TeSe<sub>3</sub>O<sub>12</sub> (P2) by HSE06 (remark: doubtful: it includes the strain energy of another functional's geometry) → enthalpy of mixing ΔH<sub>mix</sub> from the Pnna end members TeO<sub>3</sub> and SeO<sub>3</sub> 9.467 meV per atom
Te<sub>3</sub>SeO<sub>12</sub> (P2) by LDA (remark: doubtful: it includes the strain energy of another functional's geometry) → enthalpy of mixing ΔH<sub>mix</sub> from the Pnna end members TeO<sub>3</sub> and SeO<sub>3</sub> 7.075 meV per atom